{"compound": "HfRhSn", "space_group": "F-43m", "method": "r2SCAN", "reflectance (450 nm) [%]": 48, "reflectance (550 nm) [%]": 48, "reflectance (633 nm) [%]": 36, "reflectance (650 nm) [%]": 35}
{"compound": "tetragonal La4SnSb2", "space_group": "#122", "method": "r2SCAN+rVV10", "reflectance (450 nm) [%]": 42, "reflectance (550 nm) [%]": 37, "reflectance (633 nm) [%]": 33, "reflectance (650 nm) [%]": 33}